DFT results

With DFT-r2SCAN, we obtain for As3N5 (space group C2/c) (at 15 GPa) a mean atomic volume of 11.8 Å3/atom.
With DFT-r2SCAN, we obtain for Al$_{2}$La$_{6}$NO (space group #225) ((110)-plane biaxial strain: -1%) (remark: doubtful) a density of electronic states g(E) within roughly 0.2 eV on either side of the Fermi level of 0.402 states/eV per atom.
Calculations on Ge$_{2}$S$_{2}$SnTe (space group #164) with TASK (remark: doubtful) yield an electron band mass of 0.12 m₀.
With DFT-PBEsol, we obtain for MnCo2InN (space group P4/mmm) (+1.6% uniaxial strain along [001]) a unit-cell edge length a of 3.823 Å, a cell parameter along the c axis of 3.861 Å, a calculated density of 8.877 g/cm^3, an avg. NN distance r$_{NN}$ of 2.074 Å, a minimum first-shell coordination distance d$_{min}$ of N of 1.911 Å and a largest N–ligand distance in the first coordination shell of 1.930 Å.